| crystal | system | functional | remark | result |
|---|---|---|---|---|
| bare β-Si₃N₄ (0001) surface | surface N atom (bonded to 2 Si, and to Al of the adsorbate; 0.3 Å below the adsorbate-free surface's top heavy atom) beside intact adsorbed AlMe2Cl, at a coverage of 0.67/nm² | HSE06 ΔSCF on r2SCAN+rVV10 geometries | its lab check passed, but had no case like this; the surface is metastable, as it has a lower form; at best metastable, as a reacted form is lower | N 1s core ionization energy (relative to the vacuum level of the surface with no adsorbate, calibrated using one experimental peak) 403.05 eV; XPS chemical shift of N 1s from the substrate component 0.39 eV |
| SiO₂(101) (α-cristobalite, single SiOH: 4.9 nm⁻²) | N atom (in C9H22N3, which has no bond to the surface; bonded to 3 C) of reacted N,N'-diisopropyl-N'',N''-dimethylguanidine (turned into C9H22N3 (with H from the slab, with no bond to the surface)), at a coverage of 0.61/nm² | r2SCAN ΔSCF on r2SCAN+rVV10 geometries | its lab check passed, but had no case like this; other products may be lower | N 1s core ionization energy (relative to the vacuum level of the surface with no adsorbate, calibrated using one experimental peak) 406.06 eV |
| (NH₂ + H)/AlN(101̄0) (one Al-NH₂ bond per top Al, one N-H bond per top N) | surface N atom (bonded to 2 H and Al, and to Al of the adsorbate; donating 2 H bonds to N; level with the adsorbate-free surface's top heavy atom) beside the adsorbed product of the step N-AlEt2* + NH3 → N-AlEt(NH2)* + C2H6 (earlier: AlEt3 monomer binds at N-H and loses Et as C2H6), at a coverage of 1.08/nm² | PBEsol ΔSCF on r2SCAN+rVV10 geometries | its lab check passed, but had no case like this; the product may have lower forms | N 1s core ionization energy (relative to the vacuum level of the surface with no adsorbate, calibrated using one experimental peak) 402.57 eV; XPS chemical shift of N 1s from the substrate component 1.63 eV |
| Si(100)-2×1 surface saturated with H–Si–Si–NH₂ dimers, all oriented the same way within a row | surface N atom (bonded to 2 H and Si, and to Zr of the adsorbate; 0.1 Å above the adsorbate-free surface's top heavy atom; one of 2 alike) beside intact adsorbed ZrCl4, at a coverage of 0.85/nm² | PBEsol ΔSCF on r2SCAN+rVV10 geometries | its lab check passed, but had no case like this | N 1s core ionization energy (relative to the vacuum level of the surface with no adsorbate, calibrated using one experimental peak) 402.96 eV |
| amorphous HfO₂ bearing 6.7 OH groups per square nanometer | N atom (bonded to 2 C and Zr; one of 2 alike) of intact adsorbed Zr(NMe2)4, at a coverage of 0.84/nm² | PBEsol ΔSCF on r2SCAN+rVV10 geometries | its lab check passed, but had no case like this; one small patch, and a learned potential made the glass; at best metastable, as a reacted form is lower; a bond of the surface opens | N 1s core ionization energy (relative to the vacuum level of the surface with no adsorbate, calibrated using one experimental peak) 402.31 eV |